{"formula": "V_O in amorphous In-Ga-Zn-O (In:Ga:Zn = 2:1:2 at. ratio)", "case": "161-atom sample no. 2, Fermi level at the conduction band minimum, against ½O2", "xc": "DD-PBE0", "remark": "a learned potential made the glass; not checked against measurements", "lowest formation energy plus long-range migration barrier (charge +2) [eV]": 3.93}
{"formula": "a-HfO₂ with a surface OH coverage of 6.7 per nm²", "case": "reaction O-H* + HfCl4 → O-HfCl3* + HCl at a full inhibitor layer of aniline (bound by aniline + OH* → C6H6N* + H2O; 4.2 per nm²), less one molecule per cell,, 1.19 nm² cell", "xc": "ωB97M-V//r2SCAN+rVV10", "remark": "not checked against measurements; from a constrained structure, not a true saddle; one patch of a glass that a learned potential made; the top may be a constrained point on the way into the layer", "transition-state energy (relative to the separated reactants) [eV]": -0.63, "shift of the transition-state energy by the inhibitor (inhibited less uninhibited surface, each at its best site) [eV]": 0.97}
{"formula": "InGaZnO₄ in the R3m structure with 11.1% Ce occupancy of the Ga positions (dopant density 1.4×10²¹ cm⁻³)", "case": "crystal with Ga and Zn in separate layers, periodic array of neutral dopants, at the undoped r2SCAN lattice, site symmetry m", "xc": "DFT (r2SCAN)", "remark": "not checked against measurements", "magnetic moment per dopant [μB]": 0.86}
{"formula": "cross-layer N_SeV_Se complex in suspended monolayer 2H-MoSe₂", "xc": "hybrid DFT (HSE06)", "remark": "a lower bound, as the guest's own compounds aren't counted; not checked against measurements", "formation energy when neutral (Mo-rich, with N from N2 gas) [eV]": 1.24, "formation energy when neutral (Se-rich, with N from N2 gas) [eV]": 3.55}
{"formula": "gaseous RuMeCl2", "case": "name: dichloro(methyl)ruthenium", "xc": "ωB97M-V//ωB97X-D3(BJ)", "ground-state spin multiplicity": 4}
{"formula": "Si3≡Si• dangling bond near the Al₂O₃/Si(001) interface", "case": "0.9 Å into the Si from interface 1, the upper (001) face of Si against Al2O3, total charge 0, reaction: Si-H + H2O → Si-OH + H2", "xc": "hybrid DFT (HSE06)", "remark": "one path at one site in one model; a route with other bond changes is lower; an end point may not be fully relaxed; more than one step, with one saddle converged; not checked against measurements", "energy of the transition state relative to the neutral passivated site alone and H2O in the gas [eV]": 0.93}
{"formula": "a 5-layer stack of WS2 in AbA BaB CbC BaB AbA stacking", "case": "sites lettered from the bottom, anions in capitals", "xc": "rev-vdW-DF2 with spin-orbit coupling", "remark": "not checked against measurements", "valence band maximum relative to the vacuum above (at Γ) [eV]": -5.377, "share of the valence band maximum on layer 1 from the bottom [%]": 6, "share of the valence band maximum on layer 2 from the bottom [%]": 27, "share of the valence band maximum on layer 3 from the bottom [%]": 34, "share of the valence band maximum on layer 4 from the bottom [%]": 27, "share of the valence band maximum on layer 5 from the bottom [%]": 6}
{"formula": "(Zn, Si)-codoped w-GaN with Zn on 12.5% and Si on 12.5% of cation sites", "case": "stress-free, one quasi-random Ga36Zn6Si6N48 cell, single domain", "xc": "DFT (PBEsol)", "remark": "not checked against measurements", "piezoelectric constant e33 [C/m²]": 0.71, "piezoelectric constant e31 [C/m²]": -0.43, "piezoelectric constant e15 [C/m²]": -0.29, "piezoelectric constant e31,f of a clamped film [C/m²]": -0.61}
{"formula": "Si", "case": "Si–In defect pair (Siᵢ–In_Si), charge +1, atom: In with 5 Si at 2.42 to 2.72 Å, part of the defect", "xc": "HSE06 ΔSCF on r2SCAN geometries", "remark": "such values missed their lab check, which had only other elements; one k-point can split like atoms by about 0.3 eV", "core-level In 3d binding-energy shift (relative to In on Si's site at charge -1) [eV]": 1.68}
{"formula": "amorphous Si₃N₄ bearing 4.3 fluorine atoms and 4.3 NH groups per square nanometer", "case": "reaction MoF6 → MoF5* + F* (opening one of the surface's Si-N bonds), 1.16 nm² cell", "xc": "r2SCAN+rVV10", "remark": "its edge-sharing tetrahedra may be unusually reactive; one patch of a glass that a learned potential made; the slab has a lower form", "length of the new Mo-N bond in the product [Å]": 1.94, "length of the new F-Si bond in the product [Å]": 1.58}
{"formula": "O-covered Mo(110) (0.50 ML, threefold sites, 2×1)", "case": "C atom (in C3H7Cl2Si; bonded to 3 H and C) of reacted Si(nPr)Cl3 (split into C3H7Cl2Si (on O) and Cl (on Mo)), coverage 0.89 per nm²", "xc": "PBEsol ΔSCF on r2SCAN+rVV10 geometries", "remark": "its lab check passed, but had no case like this; other products may be lower", "core-level C 1s binding energy (from the Fermi level, calibrated to one measured line) [eV]": 284.49}
{"formula": "ionizing electron collision that splits a free ZrS molecule to give S + Zr⁺ + 2e", "xc": "PBE0-D3(BJ)//ωB97X-D3(BJ)", "remark": "not checked against measurements; a ground state's spin is unsure; an atom's spin-orbit lowering may be too small", "thermochemical threshold energy at 0 K [eV]": 12.10}